Simulation summary

Q: What does PET-OMat-S (machine-learned potential) give for Si substituting for P in In3GaPSb3 (R3m) (1 in 4)?
A: The ΔE<sub>sub</sub> is 1.0 eV.

Q: What does PBEsol give for hexagonal Au<sub>2</sub>Cu (P-62m, hexagonal)?
A: The computed band gap is 0.0 eV.